Calculated properties

- MgNi₂RhC [P4/mmm]: DFT-r2SCAN quadrupole coupling size (Ni) 12.5 MHz, highest NQR line (Ni) 6.96 MHz, field gradient Vzz (Rh) -2.16 ×10²¹ V/m², field gradient's asymmetry (Rh) 0.00, field gradient Vzz (C) -0.19 ×10²¹ V/m², field gradient's asymmetry (C) 0.00
- Ba₂Pd₄CuSb₃ [P-4m2]: DFT-r2SCAN quadrupole coupling size (Cu) 17.7 MHz, highest NQR line (Cu) 8.87 MHz
- TiVMnFe [P4mm]: DFT-r2SCAN quadrupole coupling size (V) 0.688 MHz, highest NQR line (V) 0.147 MHz, field gradient Vzz (Mn) 0.47 ×10²¹ V/m², field gradient's asymmetry (Mn) 0.00, quadrupole coupling size (Mn) 3.75 MHz, highest NQR line (Mn) 1.13 MHz
- InRhSbO₆ [P-31c]: DFT-r2SCAN quadrupole coupling size (O) 6.55 MHz, highest NQR line (O) 1.96 MHz
- LaPd4Ag2 [I4/mmm]: DFT-r2SCAN quadrupole coupling size (Pd) 151 MHz, highest NQR line (Pd) 44.3 MHz, field gradient Vzz (Ag) -1.52 ×10²¹ V/m², field gradient's asymmetry (Ag) 0.00
- ScPdZn₂ [Cmcm]: DFT-r2SCAN quadrupole coupling size (Pd) 153 MHz, highest NQR line (Pd) 44.6 MHz, field gradient Vzz (Zn) -2.79 ×10²¹ V/m², field gradient's asymmetry (Zn) 0.86, quadrupole coupling size (Zn) 8.22 MHz, highest NQR line (Zn) 2.22 MHz
- Ba3Zn4Al4 [I-43m]: DFT-r2SCAN quadrupole coupling size (Zn) 4.29 MHz, highest NQR line (Zn) 1.29 MHz, field gradient Vzz (Al) 0.93 ×10²¹ V/m², field gradient's asymmetry (Al) 0.00, quadrupole coupling size (Al) 3.28 MHz, highest NQR line (Al) 0.984 MHz
- Sc₂Pd₅Cu [Pbam]: DFT-r2SCAN quadrupole coupling size (Cu) 17.2 MHz, highest NQR line (Cu) 8.95 MHz